First-principles data

Q: What does PET-OMat-S (machine-learned potential) give for Fe₃Ni₄Hg in Pmmm?
A: The K0 is 117 GPa.

Task: estimate the PBEsol result for cubic strontium hafnate in Pm3̄m (P = 4.5 GPa).
Answer: K0 194 GPa

Task: estimate the SevenNet-0 (machine-learned potential) result for Ta₂VRu₃Si₃ in Amm2.
Answer: K0 216 GPa

Q: What does PBEsol give for Cd₂BeS₂Se in Imm2?
A: The K0 is 66 GPa.

Q: What does SevenNet-0 (machine-learned potential) give for IrNi2Si6 in P-3m1?
A: The K0 is 162 GPa.

Q: What does MACE-MPA-0 (machine-learned potential) give for CdHg₂Se₃ in Imm2?
A: The K0 is 39 GPa.

Task: estimate the PET-MAD-S 1.6 (machine-learned potential) result for chalcopyrite copper gallium diselenide.
Answer: K0 64 GPa
In experiments on it, the bulk modulus is 71 GPa (chalcopyrite).

Q: What does PET-OMat-S (machine-learned potential) give for Fe3Co2Ni in P4/mmm?
A: The K0 is 164 GPa.